First-principles data

## single Sn atom on suspended single-layer InSe with one V_Se in the top face
HSE06+rVV10 on r²SCAN+rVV10 geometries results
remark: not checked against measurements; assumes that the spin changes freely
E_b for penetration through the sheet, from the most stable site: 2.92 eV

## Hf adatom on free-standing 1H-MoSe2 monolayer with a Mo monovacancy
HSE06+rVV10 on r²SCAN+rVV10 geometries results
remark: not checked against measurements; leaving the opening costs more
E_b for penetration through the sheet, from the most stable site: 7.07 eV

## single Cr atom on suspended single-layer InSe with one V_Se in the top face
r²SCAN+rVV10 results
remark: not checked against measurements
E_b for penetration through the sheet, from the most stable site: 1.24 eV

## one Hf atom on free-standing pristine monolayer GaS
rev-vdW-DF2 on r²SCAN+rVV10 geometries results
remark: not checked against measurements; the highest hop lies on one face, not in the crossing; a lower state that displaces an atom of the sheet isn't counted
E_b for penetration through the sheet, from the most stable site: 1.91 eV

## one Zn atom on free-standing graphene bearing a double vacancy with 4 rim substitutions alternating between N and O
RPBE on r²SCAN+rVV10 geometries results
remark: not checked against measurements; leaving the opening costs more
E_b for penetration through the sheet, from the most stable site: 0.22 eV

## single Ta atom on suspended single-layer InSe with one V_Se in the top face
rev-vdW-DF2 on r²SCAN+rVV10 geometries results
remark: not checked against measurements; may not be converged; a lower state that displaces an atom of the sheet isn't counted
E_b for penetration through the sheet, from the most stable site: 0.83 eV

## one Ta atom on free-standing monolayer h-BN with a single B vacancy whose 3 rim atoms are replaced by O
r²SCAN+rVV10 results
remark: not checked against measurements; assumes that the spin changes freely
E_b for penetration through the sheet, from the most stable site: 1.86 eV

## single Mo atom on a pristine 2D GaS sheet, one monolayer thick and freestanding
RPBE on r²SCAN+rVV10 geometries results
remark: not checked against measurements; the top is a crossing of two electronic states; the highest hop lies on one face, not in the crossing; assumes that the spin changes freely
E_b for penetration through the sheet, from the most stable site: 2.45 eV

## one Bi atom on free-standing monolayer 1H-MoTe2 with one Mo vacancy
HSE06+rVV10 on r²SCAN+rVV10 geometries results
remark: not checked against measurements; leaving the opening costs more
E_b for penetration through the sheet, from the most stable site: 2.33 eV

## single Co adatom on suspended graphene containing a H-passivated divacancy, one H on each of its 4 edge atoms
RPBE on r²SCAN+rVV10 geometries results
remark: not checked against measurements; assumes that the spin changes freely
E_b for penetration through the sheet, from the most stable site: 1.37 eV

## one tungsten atom on an unsupported, defect-free monolayer of 1H-MoS2
HSE06+rVV10 on r²SCAN+rVV10 geometries results
remark: not checked against measurements; assumes that the spin changes freely; a lower state that displaces an atom of the sheet isn't counted
E_b for penetration through the sheet, from the most stable site: 2.80 eV

## single scandium adatom on suspended monolayer PtS2 (1T polytype) without defects
rev-vdW-DF2 on r²SCAN+rVV10 geometries results
remark: not checked against measurements
E_b for penetration through the sheet, from the most stable site: 2.10 eV

## Na adatom on free-standing 1H-WSe2 monolayer with a W monovacancy
r²SCAN+rVV10 results
remark: not checked against measurements; leaving the opening costs more
E_b for penetration through the sheet, from the most stable site: 1.25 eV

## Ga adatom on free-standing graphene with a divacancy
RPBE on r²SCAN+rVV10 geometries results
remark: not checked against measurements; leaving the opening costs more
E_b for penetration through the sheet, from the most stable site: 1.98 eV

## single Au atom on a pristine 2D GaS sheet, one monolayer thick and freestanding
RPBE on r²SCAN+rVV10 geometries results
remark: not checked against measurements
E_b for penetration through the sheet, from the most stable site: 2.07 eV

## one Ni adatom on free-standing monolayer 1T-PtSe2 with one Pt vacancy
RPBE on r²SCAN+rVV10 geometries results
remark: not checked against measurements; a much deeper state that heals the lattice may be missing; a lower state that displaces an atom of the sheet isn't counted
E_b for penetration through the sheet, from the most stable site: 1.28 eV

## single Cr adatom on suspended graphene containing a H-passivated divacancy, one H on each of its 4 edge atoms
rev-vdW-DF2 on r²SCAN+rVV10 geometries results
remark: not checked against measurements; assumes that the spin changes freely; a lower state that displaces an atom of the sheet isn't counted
E_b for penetration through the sheet, from the most stable site: 0.77 eV

## single Co atom on suspended single-layer InSe with one V_Se in the top face
rev-vdW-DF2 on r²SCAN+rVV10 geometries results
remark: not checked against measurements
E_b for penetration through the sheet, from the most stable site: 2.01 eV

## Cr adatom on free-standing 1L 1H-MoSe2 with a MoSe6 nanopore (one Mo and all six Se bonded to it absent)
rev-vdW-DF2 on r²SCAN+rVV10 geometries results
remark: not checked against measurements; the empty opening is metastable; assumes that the spin changes freely; leaving the opening costs more; a lower state that displaces an atom of the sheet isn't counted
E_b for penetration through the sheet, from the most stable site: 0.27 eV

## single Pt atom on freestanding 1T-SnS2 monolayer with one S vacancy in the top S layer
HSE06+rVV10 on r²SCAN+rVV10 geometries results
remark: not checked against measurements
E_b for penetration through the sheet, from the most stable site: 2.20 eV

## single Re atom on a pristine 2D GaS sheet, one monolayer thick and freestanding
r²SCAN+rVV10 results
remark: not checked against measurements; may not be converged; the highest hop lies on one face, not in the crossing
E_b for penetration through the sheet, from the most stable site: 3.92 eV

## single zirconium adatom on suspended monolayer PtSe2 (1T polytype) without defects
r²SCAN+rVV10 results
remark: not checked against measurements
E_b for penetration through the sheet, from the most stable site: 3.62 eV

## single molybdenum adatom on suspended monolayer PtSe2 (1T polytype) without defects
r²SCAN+rVV10 results
remark: not checked against measurements
E_b for penetration through the sheet, from the most stable site: 2.21 eV

## one Ti atom on free-standing pristine monolayer 1H-MoS2, at 6% biaxial tension
rev-vdW-DF2 on r²SCAN+rVV10 geometries results
remark: not checked against measurements; may not be converged; the highest hop lies on one face, not in the crossing
E_b for penetration through the sheet, from the most stable site: 1.81 eV